## amorphous InGaZnO4 of low density (4.75 g/cm³), O atom (bonded to 2 In and 1 Zn; 3.70 Å from the defect) at interstitial H (charge -1; as a hydroxyl; nearest metals Ga at 2.4 Å, Zn at 2.6 Å, In at 2.8 Å, Zn at 3.3 Å and Zn at 3.4 Å)
DFT-r2SCAN results
remark: such values missed their lab check; a learned potential made the glass; metals trap two of the electrons, and in HSE06 such forms are almost never as stable as charge +1; includes a lasting rearrangement of the glass
electric quadrupole coupling constant C_Q of the O-17 nucleus: 2.82 MHz
quadrupolar asymmetry parameter η$_{Q}$: 0.46